Relaxed structures from a DFT study of these cases:
- (cyclopentadienyl)tris(dimethylamido)hafnium adsorbed on β-Si3N4(0001) with 6.0 Si-H and 6.0 NH per nm²
- the reaction N-H* + HfCp(NMe2)3 → N-Hf(C5H5)(NMe2)2* + HNMe2 (HfCp(NMe2)3 = (cyclopentadienyl)tris(dimethylamido)hafnium) on β-Si3N4(0001) with 6.0 Si-H and 6.0 NH per nm²
- the reaction Si-H* + HfCp(NMe2)3 → Si-NMe2* + HfH(C5H5)(NMe2)2 (HfCp(NMe2)3 = (cyclopentadienyl)tris(dimethylamido)hafnium) on β-Si3N4(0001) with 6.0 Si-H and 6.0 NH per nm²
- the reaction Si-H* + HfCp(NMe2)3 → Si-Hf(C5H5)(NMe2)2* + HNMe2 (HfCp(NMe2)3 = (cyclopentadienyl)tris(dimethylamido)hafnium) on β-Si3N4(0001) with 6.0 Si-H and 6.0 NH per nm²

They can include metastable forms and reference structures, such as a clean host or a free molecule. Learned potentials proposed many of the starting structures, and made any amorphous part.

A slab (C11H59HfN63Si45), relaxed in r2SCAN+rVV10 with the first 60 atoms held:
179
Lattice="13.1581 0 0 -6.5791 11.3953 0 0 0 30" pbc="T T F"
H 10.907 0.976 6
H 6.859 1.361 6
H 1.971 1.461 6
H 4.328 4.775 6
H 0.28 5.159 6
H 8.55 5.26 6
H -2.251 8.573 6
H 6.859 8.958 6
H 1.971 9.058 6
H 4.546 1.866 6.36
H -0.657 2.727 6.36
H 9.268 3.005 6.359
H -2.033 5.664 6.36
H 5.922 6.525 6.36
H 2.69 6.803 6.359
H 4.546 9.463 6.36
H -0.657 10.323 6.36
H -3.89 10.602 6.359
N 8.772 0 7.197
Si 10.487 0.212 7.197
Si 7.731 1.378 7.197
Si 1.52 2.207 7.197
N -0.203 2.392 7.197
N 4.609 2.426 7.197
N 8.752 2.779 7.197
N 2.193 3.798 7.197
Si 3.908 4.011 7.197
Si 1.152 5.177 7.197
Si 8.099 6.006 7.197
N -1.97 6.225 7.197
N 6.376 6.19 7.197
N 2.173 6.577 7.197
N -4.386 7.597 7.197
Si -2.672 7.809 7.197
Si 7.731 8.975 7.197
Si 1.52 9.804 7.197
N -0.203 9.989 7.197
N 4.609 10.023 7.197
N -4.406 10.375 7.197
N 4.386 0 8.649
N 10.985 1.02 8.649
N 1.97 1.372 8.649
N 6.782 1.406 8.649
Si 5.059 1.591 8.649
Si -1.152 2.42 8.649
Si 9.251 3.586 8.649
N -2.193 3.798 8.649
N 4.406 4.818 8.649
N 0.203 5.205 8.649
N 8.549 5.171 8.649
Si -1.52 5.39 8.649
Si 5.427 6.218 8.649
Si 2.672 7.384 8.649
N 4.386 7.597 8.649
N -2.173 8.617 8.649
N 1.97 8.969 8.649
N 6.782 9.003 8.649
Si 5.059 9.188 8.649
Si -1.152 10.017 8.649
Si -3.908 11.183 8.649
N 8.772 -0.001 10.111
Si 10.489 0.201 10.094
Si 7.74 1.385 10.093
Si 1.509 2.212 10.094
N -0.219 2.394 10.104
N 4.614 2.413 10.103
N 8.761 2.79 10.104
N 2.192 3.799 10.113
Si 3.909 4 10.094
Si 1.16 5.185 10.094
Si 8.088 6.011 10.092
N -1.962 6.212 10.104
N 6.36 6.191 10.105
N 2.182 6.589 10.103
N -4.386 7.598 10.111
Si -2.67 7.799 10.094
Si 7.739 8.983 10.095
Si 1.509 9.807 10.093
N -0.218 9.99 10.104
N 4.617 10.009 10.105
N -4.399 10.388 10.104
N 10.962 1.024 11.533
N 1.983 1.391 11.532
N 6.791 1.385 11.53
N 4.384 4.819 11.533
N 0.212 5.187 11.534
N 8.565 5.191 11.527
N -2.195 8.619 11.534
N 1.982 8.984 11.531
N 6.792 8.98 11.535
Si 5.076 1.59 11.566
Si -1.162 2.406 11.568
Si 9.241 3.602 11.568
Si -1.504 5.39 11.569
Si 5.422 6.201 11.573
Si 2.665 7.397 11.569
Si 5.076 9.186 11.571
Si -1.161 10.003 11.568
Si -3.916 11.198 11.569
N 4.385 0 11.684
N -2.194 3.799 11.685
N 4.388 7.594 11.688
Si 10.476 0.255 13.007
Si 7.699 1.347 13.004
Si 1.559 2.192 13.007
N -0.145 2.363 12.952
N 4.608 2.493 12.952
N 8.688 2.748 12.953
Si 3.897 4.054 13.008
Si 1.123 5.143 13.005
Si 8.149 5.995 13.001
N 6.44 6.148 12.96
N -1.973 6.293 12.954
N 2.127 6.531 12.952
Si -2.682 7.853 13.008
Si 7.699 8.945 13.01
Si 1.564 9.795 13.003
N -0.143 9.96 12.951
N 4.606 10.091 12.952
N -4.463 10.339 12.953
N 8.773 0.003 13.152
N 2.193 3.794 13.166
N -4.386 7.598 13.159
H 4.585 1.936 13.795
H -0.604 2.666 13.802
H 9.184 2.989 13.802
H -2.035 5.733 13.795
H 5.979 6.449 13.81
H 2.697 6.693 13.774
H 4.555 9.537 13.798
H -0.597 10.277 13.798
H -3.965 10.581 13.8
H 8.626 5.19 14.146
H 10.944 1.042 14.17
H 6.78 1.349 14.164
H 2.003 1.386 14.165
H 4.359 4.85 14.168
H 0.203 5.158 14.168
H -2.213 8.64 14.171
H 2.013 9.002 14.161
H 6.783 8.956 14.174
H 4.064 7.724 14.801
H 6.65 3.962 14.913
H 1.567 7.277 15.566
H 3.39 2.681 15.727
H 5.639 2.888 15.877
C 6.413 3.652 15.94
C 4.261 7.708 15.887
H 7.406 6.159 16.011
H 5.306 7.415 16.016
H 1.385 4.356 16.215
H 4.164 8.747 16.242
H 7.318 3.178 16.353
N 3.373 6.816 16.603
C 2.003 7.288 16.575
C 3.112 3.048 16.702
N 5.985 4.764 16.763
H 1.938 8.327 16.934
C 2.038 3.927 16.961
C 7.091 5.69 16.956
H 1.369 6.677 17.218
H 7.975 5.172 17.359
Hf 4.163 5.21 17.596
H 6.818 6.485 17.652
C 3.737 2.736 17.934
H 4.599 2.098 18.066
C 2.001 4.167 18.354
H 1.305 4.809 18.874
C 3.049 3.428 18.957
H 3.762 7.981 19.075
N 4.78 6.167 19.288
H 5.939 4.493 19.817
C 4.382 7.457 19.803
H 3.286 3.409 20.01
H 5.257 8.087 20.023
C 5.62 5.456 20.228
H 6.532 6.026 20.463
H 3.81 7.368 20.74
H 5.106 5.261 21.183

A slab (C9H52HfN62Si45), relaxed in r2SCAN+rVV10 with the first 60 atoms held:
169
Lattice="13.1581 0 0 -6.5791 11.3953 0 0 0 30" pbc="T T F"
H 10.907 0.976 6
H 6.859 1.361 6
H 1.971 1.461 6
H 4.328 4.775 6
H 0.28 5.159 6
H 8.55 5.26 6
H -2.251 8.573 6
H 6.859 8.958 6
H 1.971 9.058 6
H 4.546 1.866 6.36
H -0.657 2.727 6.36
H 9.269 3.005 6.359
H -2.033 5.664 6.36
H 5.922 6.525 6.36
H 2.689 6.803 6.359
H 4.546 9.463 6.36
H -0.657 10.323 6.36
H -3.89 10.602 6.359
N 8.772 0 7.197
Si 10.487 0.212 7.197
Si 7.731 1.379 7.197
Si 1.52 2.207 7.197
N -0.203 2.392 7.197
N 4.609 2.426 7.197
N 8.752 2.779 7.197
N 2.193 3.798 7.197
Si 3.908 4.011 7.197
Si 1.152 5.177 7.197
Si 8.099 6.006 7.197
N -1.97 6.225 7.197
N 6.376 6.191 7.197
N 2.173 6.577 7.197
N -4.386 7.597 7.197
Si -2.672 7.809 7.197
Si 7.731 8.975 7.197
Si 1.52 9.804 7.197
N -0.203 9.989 7.197
N 4.609 10.023 7.197
N -4.406 10.375 7.197
N 4.386 0 8.649
N 10.985 1.02 8.649
N 1.97 1.372 8.649
N 6.783 1.406 8.649
Si 5.059 1.591 8.649
Si -1.152 2.42 8.649
Si 9.251 3.586 8.649
N -2.193 3.799 8.649
N 4.406 4.818 8.649
N 0.203 5.205 8.649
N 8.549 5.171 8.649
Si -1.52 5.389 8.649
Si 5.427 6.218 8.649
Si 2.672 7.384 8.649
N 4.386 7.597 8.649
N -2.173 8.617 8.649
N 1.97 8.969 8.649
N 6.782 9.003 8.649
Si 5.059 9.188 8.649
Si -1.152 10.017 8.649
Si -3.908 11.183 8.649
N 8.766 0.004 10.098
Si 10.479 0.204 10.085
Si 7.744 1.402 10.094
Si 1.512 2.211 10.09
N -0.216 2.391 10.103
N 4.617 2.417 10.1
N 8.768 2.803 10.138
N 2.191 3.799 10.106
Si 3.907 3.999 10.085
Si 1.158 5.183 10.093
Si 8.093 5.991 10.106
N -1.971 6.213 10.104
N 6.364 6.187 10.101
N 2.178 6.588 10.099
N 8.768 7.586 10.119
Si -2.676 7.803 10.09
Si 7.741 8.979 10.094
Si 1.506 9.814 10.087
N -0.221 9.992 10.101
N 4.615 10.015 10.099
N -4.396 10.385 10.102
N 10.945 1.029 11.52
N 2.001 1.394 11.523
N 6.797 1.408 11.531
N 4.376 4.832 11.514
N 0.207 5.178 11.534
N -2.224 8.651 11.517
N 1.975 8.986 11.521
N 6.792 8.992 11.533
Si 5.084 1.608 11.571
Si -1.165 2.402 11.561
N 8.557 5.174 11.566
Si -1.511 5.385 11.565
Si 5.409 6.213 11.553
Si 2.664 7.407 11.554
Si 5.077 9.195 11.561
Si -1.164 10.013 11.562
Si -3.906 11.201 11.562
N 4.393 0.016 11.689
Si 9.233 3.569 11.675
N 10.966 3.793 11.686
N 4.384 7.607 11.666
N -0.141 2.314 12.937
N 4.607 2.525 12.948
N 6.418 6.191 12.941
N -1.956 6.32 12.937
N 2.132 6.544 12.935
N -0.156 9.945 12.949
N 4.604 10.093 12.946
Si 10.457 0.251 12.981
Si 7.723 1.378 12.999
Si 1.563 2.189 12.994
Si 3.871 4.075 12.982
Si 1.132 5.158 12.995
Si 8.12 6.018 13.004
Si -2.683 7.869 12.991
Si 7.7 8.959 13.005
Si 1.55 9.796 12.988
N -4.457 10.349 12.951
N 8.735 2.768 13.143
N 2.177 3.795 13.139
N 2.181 11.392 13.112
N -4.386 7.607 13.16
H 4.561 1.974 13.796
H -0.619 2.435 13.816
H -1.549 6.007 13.807
H 5.958 6.528 13.777
H 2.617 6.794 13.787
H 4.534 9.536 13.787
H -0.589 10.344 13.773
H -3.951 10.584 13.795
H 10.931 1.05 14.124
H 6.74 1.339 14.105
H 4.285 4.921 14.116
H 2.009 1.402 14.168
H -1.531 4.122 14.193
H 0.257 5.225 14.18
H 8.498 5.218 14.196
H -2.202 8.627 14.167
H 2.011 9.001 14.151
H 6.788 8.971 14.172
H 6.331 4.051 14.464
C -1.885 4.033 15.202
Hf 9.024 2.977 15.318
C 6.182 4.096 15.542
H -3.015 5.928 15.53
H -1.128 2.027 15.811
H 5.285 3.501 15.781
H 5.945 5.141 15.806
H 3.089 10.586 15.788
H 0.706 11.025 15.829
C -2.681 4.97 15.897
C 11.444 2.904 16.037
N 8.795 1.084 16.108
N 7.333 3.605 16.246
H 10.809 0.45 16.269
H 6.7 1.235 16.306
C 9.797 0.085 16.419
C 7.503 0.516 16.449
C 10.739 3.139 17.24
C 10.146 4.414 17.151
H 7.491 0.178 17.496
H 3.126 11.144 17.463
C 7.103 3.59 17.673
H 6.171 3.056 17.909
H 9.525 4.88 17.899
H 10.653 2.451 18.066
H 7.003 4.607 18.085
H 7.912 3.083 18.199

A slab (C2H41N61Si45), relaxed in r2SCAN+rVV10 with the first 60 atoms held:
149
Lattice="13.1581 0 0 -6.5791 11.3953 0 0 0 30" pbc="T T F"
H 10.907 0.976 6
H 6.859 1.361 6
H 1.971 1.461 6
H 4.328 4.775 6
H 0.28 5.159 6
H 8.55 5.26 6
H -2.251 8.573 6
H 6.859 8.958 6
H 1.971 9.058 6
H 4.546 1.866 6.36
H -0.657 2.727 6.36
H 9.269 3.005 6.359
H -2.033 5.664 6.36
H 5.922 6.525 6.36
H 2.689 6.803 6.359
H 4.546 9.463 6.36
H -0.657 10.323 6.36
H -3.89 10.602 6.359
N 8.772 0 7.197
Si 10.487 0.212 7.197
Si 7.731 1.379 7.197
Si 1.52 2.207 7.197
N -0.203 2.392 7.197
N 4.609 2.426 7.197
N 8.752 2.779 7.197
N 2.193 3.798 7.197
Si 3.908 4.011 7.197
Si 1.152 5.177 7.197
Si 8.099 6.006 7.197
N -1.97 6.225 7.197
N 6.376 6.191 7.197
N 2.173 6.577 7.197
N -4.386 7.597 7.197
Si -2.672 7.809 7.197
Si 7.731 8.975 7.197
Si 1.52 9.804 7.197
N -0.203 9.989 7.197
N 4.609 10.023 7.197
N -4.406 10.375 7.197
N 4.386 0 8.649
N 10.985 1.02 8.649
N 1.97 1.372 8.649
N 6.783 1.406 8.649
Si 5.059 1.591 8.649
Si -1.152 2.42 8.649
Si 9.251 3.586 8.649
N -2.193 3.799 8.649
N 4.406 4.818 8.649
N 0.203 5.205 8.649
N 8.549 5.171 8.649
Si -1.52 5.389 8.649
Si 5.427 6.218 8.649
Si 2.672 7.384 8.649
N 4.386 7.597 8.649
N -2.173 8.617 8.649
N 1.97 8.969 8.649
N 6.782 9.003 8.649
Si 5.059 9.188 8.649
Si -1.152 10.017 8.649
Si -3.908 11.183 8.649
N 8.769 0.002 10.108
Si 10.485 0.202 10.091
Si 7.739 1.388 10.094
Si 1.51 2.213 10.09
N -0.217 2.395 10.101
N 4.614 2.414 10.102
N 8.76 2.793 10.104
N 2.188 3.801 10.113
Si 3.905 4.001 10.093
Si 1.153 5.188 10.115
Si 8.087 6.009 10.094
N -1.954 6.211 10.105
N 6.361 6.191 10.102
N 2.179 6.591 10.102
N -4.385 7.595 10.111
Si -2.667 7.795 10.092
Si 7.742 8.981 10.093
Si 1.508 9.811 10.091
N -0.219 9.988 10.104
N 4.615 10.013 10.1
N -4.394 10.385 10.102
N 10.956 1.024 11.529
N 1.988 1.387 11.523
N 6.791 1.389 11.534
N 4.382 4.821 11.532
N 8.555 5.188 11.534
N -2.201 8.621 11.531
N 1.986 8.992 11.528
N 6.792 8.992 11.531
Si 5.075 1.592 11.567
Si -1.164 2.403 11.561
Si 9.245 3.605 11.567
N 0.223 5.2 11.584
Si -1.496 5.389 11.575
Si 5.417 6.203 11.566
Si 2.674 7.408 11.555
Si 5.078 9.193 11.563
Si -1.161 9.999 11.568
Si -3.912 11.196 11.565
N 4.389 -0.001 11.686
N -2.19 3.798 11.678
N 4.394 7.603 11.67
N -0.149 2.339 12.94
N -2.023 6.286 12.935
N 2.151 6.554 12.94
N 4.601 10.092 12.948
Si 10.473 0.257 13.003
Si 7.701 1.356 13.006
Si 1.557 2.193 12.99
N 4.601 2.493 12.95
N 8.7 2.746 12.953
Si 3.888 4.052 13.004
Si 8.135 5.997 13.007
N 6.429 6.159 12.952
Si -2.705 7.853 12.999
Si 7.692 8.955 13.007
Si 1.567 9.798 13.001
N -0.142 9.946 12.954
N -4.46 10.343 12.952
N 2.185 3.792 13.146
Si 1.152 5.173 13.072
N 8.77 0.006 13.158
N 8.754 7.604 13.16
H 4.542 1.935 13.792
H -0.619 2.613 13.792
H 9.206 2.982 13.796
H -2.015 5.737 13.784
H 5.972 6.484 13.795
H 2.654 6.807 13.781
H 4.556 9.537 13.792
H -0.591 10.301 13.789
H -3.951 10.575 13.795
H 10.943 1.043 14.167
H 2.002 1.399 14.16
H 6.784 1.367 14.169
H 4.353 4.836 14.171
H 8.58 5.2 14.173
H -2.225 8.637 14.16
H 2.019 8.999 14.163
H 6.773 8.976 14.169
H 0.042 7.374 14.386
N 0.339 5.3 14.585
C -0.014 6.594 15.143
H 0.804 3.37 15.294
H -1.035 6.596 15.549
C 0.221 4.247 15.571
H -0.824 3.938 15.734
H 0.662 6.858 15.969
H 0.606 4.589 16.54

A slab (C9H52HfN62Si45), relaxed in r2SCAN+rVV10 with the first 60 atoms held:
169
Lattice="13.1581 0 0 -6.5791 11.3953 0 0 0 30" pbc="T T F"
H 10.907 0.976 6
H 6.859 1.361 6
H 1.971 1.461 6
H 4.328 4.775 6
H 0.28 5.159 6
H 8.55 5.26 6
H -2.251 8.573 6
H 6.859 8.958 6
H 1.971 9.058 6
H 4.546 1.866 6.36
H -0.657 2.727 6.36
H 9.268 3.005 6.359
H -2.033 5.664 6.36
H 5.922 6.525 6.36
H 2.69 6.803 6.359
H 4.546 9.463 6.36
H -0.657 10.323 6.36
H -3.89 10.602 6.359
N 8.772 0 7.197
Si 10.487 0.212 7.197
Si 7.731 1.378 7.197
Si 1.52 2.207 7.197
N -0.203 2.392 7.197
N 4.609 2.426 7.197
N 8.752 2.779 7.197
N 2.193 3.798 7.197
Si 3.908 4.011 7.197
Si 1.152 5.177 7.197
Si 8.099 6.006 7.197
N -1.97 6.225 7.197
N 6.376 6.19 7.197
N 2.173 6.577 7.197
N -4.386 7.597 7.197
Si -2.672 7.809 7.197
Si 7.731 8.975 7.197
Si 1.52 9.804 7.197
N -0.203 9.989 7.197
N 4.609 10.023 7.197
N -4.406 10.375 7.197
N 4.386 0 8.649
N 10.985 1.02 8.649
N 1.97 1.372 8.649
N 6.782 1.406 8.649
Si 5.059 1.591 8.649
Si -1.152 2.42 8.649
Si 9.251 3.586 8.649
N -2.193 3.798 8.649
N 4.406 4.818 8.649
N 0.203 5.205 8.649
N 8.549 5.171 8.649
Si -1.52 5.39 8.649
Si 5.427 6.218 8.649
Si 2.672 7.384 8.649
N 4.386 7.597 8.649
N -2.173 8.617 8.649
N 1.97 8.969 8.649
N 6.782 9.003 8.649
Si 5.059 9.188 8.649
Si -1.152 10.017 8.649
Si -3.908 11.183 8.649
N 8.774 -0.001 10.111
Si 10.489 0.202 10.092
Si 7.741 1.385 10.091
Si 1.514 2.219 10.088
N -0.216 2.398 10.099
N 4.616 2.414 10.103
N 8.76 2.791 10.103
N 2.198 3.805 10.117
Si 3.919 4.008 10.129
Si 1.164 5.187 10.094
Si 8.083 6.011 10.088
N -1.962 6.211 10.103
N 6.356 6.189 10.107
N 2.185 6.592 10.105
N -4.386 7.596 10.111
Si -2.67 7.796 10.092
Si 7.74 8.982 10.092
Si 1.513 9.807 10.091
N -0.214 9.987 10.099
N 4.617 10.009 10.106
N -4.399 10.385 10.1
N 10.959 1.032 11.528
N 1.983 1.389 11.519
N 6.793 1.383 11.53
N 0.216 5.19 11.533
N 8.57 5.192 11.52
N -2.188 8.614 11.531
N 1.988 8.988 11.531
N 6.796 8.983 11.534
Si 5.073 1.583 11.558
Si -1.159 2.412 11.56
Si 9.244 3.605 11.563
N 4.402 4.799 11.593
Si -1.497 5.392 11.568
Si 5.418 6.188 11.582
Si 2.667 7.395 11.575
Si 5.08 9.182 11.567
Si -1.16 10.001 11.558
Si -3.914 11.201 11.559
N -2.193 3.802 11.685
N 4.391 7.592 11.695
N -2.193 11.385 11.661
N -0.141 2.373 12.938
N 6.463 6.17 12.949
N -0.144 9.971 12.942
N 4.622 10.101 12.946
N -4.454 10.344 12.948
Si 10.484 0.259 13
Si 7.707 1.347 12.994
Si 1.568 2.207 12.985
N 4.595 2.443 12.952
N 8.691 2.752 12.953
Si 1.138 5.138 13.001
Si 8.166 6.006 12.988
N -1.968 6.293 12.954
N 2.114 6.549 12.962
Si -2.669 7.855 13.006
Si 7.712 8.95 13.001
Si 1.56 9.8 12.995
N 8.78 0.005 13.155
N 2.207 3.796 13.165
Si 3.967 4.054 13.164
N -4.372 7.609 13.162
H 4.727 1.906 13.797
H -0.586 2.726 13.775
H 9.242 2.948 13.779
H -2.03 5.73 13.792
H 6.039 6.517 13.799
H 2.737 6.639 13.76
H 4.69 9.588 13.813
H -0.602 10.289 13.786
H -3.934 10.571 13.786
H 1.955 1.354 14.126
H 8.666 5.208 14.12
H 10.952 1.041 14.169
H 6.797 1.353 14.169
H 0.208 5.148 14.161
H -2.196 8.642 14.17
H 1.978 9.009 14.165
H 6.799 8.963 14.171
H 3.688 8.379 15.007
H 3.277 1.876 15.364
H 6.927 3.411 15.415
H 5.189 7.529 15.41
H 1.551 7.505 15.71
Hf 4.453 4.825 15.847
C 4.179 7.757 15.764
H 8.282 4.424 15.869
N 3.403 6.545 16.004
C 3.446 2.543 16.192
C 7.277 4.117 16.178
H 1.534 3.672 16.261
N 6.392 5.267 16.279
C 2.067 6.889 16.455
H 1.469 5.995 16.615
C 2.503 3.471 16.694
H 7.869 6.703 16.735
H 4.276 8.361 16.678
H 5.489 2.004 16.887
C 4.593 2.592 17.017
H 7.368 3.587 17.139
C 6.955 6.266 17.162
H 6.249 7.077 17.345
H 2.102 7.462 17.393
C 3.082 4.114 17.81
C 4.378 3.573 18.008
H 7.226 5.832 18.138
H 2.63 4.893 18.404
H 5.08 3.87 18.772
